formula & space group & method & result \\
\hline
monoclinic GdTbCl6 & C2, no. 5 & r2SCAN+rVV10 & total magnetic moment without the Tb 4f contribution 7 μB per formula unit; magnetization μ_0M (Tb-4f moments not included) 0.33 T \\
orthorhombic NiC2N4H2 & Pnnm, no. 58 & r2SCAN & modulus of elasticity in shear 17.9 GPa; modulus of elasticity 46.0 GPa; negative ratio of transverse to axial strain 0.29; ρ_calc 2.58 g/cm³; bulk modulus (K) 35.6 GPa; universal elastic anisotropy index 7.3 \\